crystal	symmetry	case	functional	average nearest-neighbor distance ⟨dNN⟩ [angstrom]	film thickness t from the outermost nuclear positions [angstrom]	minimum nearest-neighbour distance [angstrom]
Si1 Ti1(100)	Cmmm	9.1-Å-thick slab	DFT-PBE	2.631	7.360	2.605